{"compound": "ordered Ge0.75Si0.25", "space_group": "P3m1, #156", "method": "GGA-PBEsol", "lattice constant a [Å]": 3.965, "lattice constant c [Å]": 13.01}
{"compound": "intermetallic MnFe2CoNi2", "space_group": "P2/m, #10", "method": "GGA-PBE", "lattice constant a [Å]": 4.173, "lattice constant b [Å]": 2.763, "lattice constant c [Å]": 6.255, "density [g/cm³]": 8.082, "mean distance to the nearest neighbour [Å]": 2.463, "β of the conventional cell [°]": 102.3}
{"compound": "intermetallic ZrNi2", "space_group": "Fd-3m, #227", "system": "scandium dopant on a zirconium site, x_Sc = 12.5%", "method": "GGA-PBEsol", "lattice constant a [Å]": 6.863, "mean distance from the doped site to its 16 nearest neighbours [Å]": 2.874, "change in volume per atom [%]": -0.345}
{"compound": "NbHfCN", "space_group": "P3m1, #156", "system": "oxygen dopant on a nitrogen site, on 1 of 9 sublattice sites", "method": "GGA-PBEsol", "lattice constant a [Å]": 3.096, "lattice constant c [Å]": 5.407, "mean distance from the doped site to its 6 nearest neighbours [Å]": 2.294, "change in volume per atom [%]": 0.096}
{"compound": "ordered Hf0.5Ti0.5GeSi", "space_group": "F222, #22", "system": "zirconium dopant on a titanium site, on 1 of 6 sublattice sites", "method": "r²SCAN", "lattice constant a [Å]": 5.032, "lattice constant b [Å]": 8.642, "lattice constant c [Å]": 8.879, "mean distance from the doped site to its 10 nearest neighbours [Å]": 2.847, "change in volume per atom [%]": 1.244}
{"compound": "aluminum", "space_group": "I4/mmm, #139", "system": "substitutional silicon, on 1 of 36 sublattice sites", "method": "r²SCAN", "lattice constant a [Å]": 2.823, "lattice constant c [Å]": 3.978, "mean distance from the doped site to its 12 nearest neighbours [Å]": 2.803, "change in volume per atom [%]": -0.396}
{"compound": "MgGeN2", "space_group": "P3m1", "experiment": "MgGeN2 (Pna21): density 4.41 g/cm³ (X-ray density, X-ray powder diffraction)", "method": "GGA-PBEsol", "lattice constant a [Å]": 3.209, "lattice constant c [Å]": 5.369, "density [g/cm³]": 4.333, "mean distance to the nearest neighbour [Å]": 1.875, "shortest distance between two atoms [Å]": 1.758}
{"compound": "rhenium antimonide (ReSb4)", "space_group": "P-1, #2", "method": "GGA-PBEsol", "lattice constant a [Å]": 6.340, "lattice constant b [Å]": 7.053, "lattice constant c [Å]": 7.099, "density [g/cm³]": 8.589, "mean distance to the nearest neighbour [Å]": 2.647, "shortest distance between two atoms [Å]": 2.627}
{"compound": "cubic barium stannate", "system": "potassium dopant on a barium site, x_K = 25%", "method": "GGA-PBE", "lattice constant a [Å]": 4.169, "mean distance from the doped site to its 12 nearest neighbours [Å]": 2.991, "change in volume per atom [%]": -0.394}
{"compound": "TiMoN", "space_group": "P3m1", "method": "GGA-PBEsol", "lattice constant a [Å]": 2.993, "lattice constant c [Å]": 4.626, "density [g/cm³]": 7.303, "mean distance to the nearest neighbour [Å]": 2.066, "shortest distance between two atoms [Å]": 2.051}
{"compound": "IrCoSi2", "space_group": "P21", "method": "GGA-PBE", "lattice constant a [Å]": 4.599, "lattice constant b [Å]": 4.633, "lattice constant c [Å]": 4.625}
{"compound": "CoPd3", "space_group": "Pm-3m", "method": "GGA-PBE", "lattice constant a [Å]": 3.863, "density [g/cm³]": 10.89, "mean distance to the nearest neighbour [Å]": 2.732, "shortest distance between two atoms [Å]": 2.732}
{"compound": "intermetallic Ba10InAl10Bi", "space_group": "Pmm2, #25", "method": "r²SCAN", "lattice constant a [Å]": 6.074, "lattice constant b [Å]": 11.28, "lattice constant c [Å]": 10.55}
{"compound": "CdCaC2O6", "space_group": "R-3, #148", "system": "boron dopant on a carbon site, on 1 of 8 sublattice sites", "method": "GGA-PBEsol", "lattice constant a [Å]": 4.986, "lattice constant c [Å]": 16.55, "mean distance from the doped site to its 3 nearest neighbours [Å]": 1.370, "change in volume per atom [%]": 0.325}
{"compound": "magnesium zinc nitride (Mg3ZnN)", "space_group": "R-3m, #166", "system": "indium dopant on a zinc site, on 1 of 7 sublattice sites", "method": "GGA-PBE", "lattice constant a [Å]": 6.085, "lattice constant c [Å]": 7.450, "mean distance from the doped site to its 12 nearest neighbours [Å]": 3.073, "change in volume per atom [%]": 1.104}
{"compound": "fluorite-type cobalt disilicide", "space_group": "Fm-3m, #225", "experiment": "a = 5.37 Å (CaF2 type), density 4.9 g/cm³ (cubic, 298 K)", "method": "GGA-PBE", "lattice constant a [Å]": 5.372, "density [g/cm³]": 4.932, "mean distance to the nearest neighbour [Å]": 2.326, "shortest distance between two atoms [Å]": 2.326}